{"compound": "ordered SrGa0.75Al0.25", "space_group": "Pmm2, No. 25", "method": "r2SCAN", "NN Ga–Ga separation [angstrom]": 2.59, "minimum Ga–Al interatomic distance [angstrom]": 2.60, "minimum Sr–Ga interatomic distance [angstrom]": 3.35, "minimum Sr–Al interatomic distance [angstrom]": 3.38}